hydroxylated anatase TiO2(001) surface (4.7 terminal OH/nm²), surface Ti atom (bonded to 5 O, and to F of the adsorbate; 1.6 Å below the adsorbate-free surface's top heavy atom; one of 3 alike) beside intact adsorbed HfF4, θ = 0.78 nm⁻² by r2SCAN ΔSCF on r2SCAN+rVV10 geometries (remark: its lab check passed, but had no case like this; the real surface's full reconstruction is left out; its calibration, in a metal, may not carry over; less sure for a transition metal in a compound) → core-level Ti 2p3/2 binding energy (from the vacuum level of the adsorbate-free surface, calibrated to one measured line) 463.54 eV
TiN(111) slab capped by a complete layer of NH in place of the next N plane, surface Ti atom (bonded to 3 N, and to 2 F of the adsorbate; 1.0 Å above the adsorbate-free surface's top heavy atom) beside reacted ClF3 (split into ClF2 (on Ti) and F (on Ti)), θ = 1.08 nm⁻² by r2SCAN ΔSCF on r2SCAN+rVV10 geometries (remark: its lab check passed, but had no case like this; an idealized termination; its calibration, in a metal, may not carry over; other products may be lower) → core-level Ti 2p3/2 binding energy (from the Fermi level, calibrated to one measured line) 456.17 eV